First-principles data

Mg2VO4 (Cm) (element: O) was studied in r²SCAN, initial state alone, where its mean initial-state estimate of the O 1s binding energy equals 529.00 eV and its range of the initial-state estimates of O 1s over the sites equals 1.44 eV.